DFT results

Within PBEsol, ZrSi2O6 (C222) is found to have a volume of 17.2 Å³ per atom.